Ir<sub>3</sub>Si (iridium silicide) [I4/mcm, tetragonal] by r2SCAN -> formation energy per atom -0.39 eV per atom [lab value: formation enthalpy = -36.7 kcal/mol, or -0.398 eV/atom (298 K)]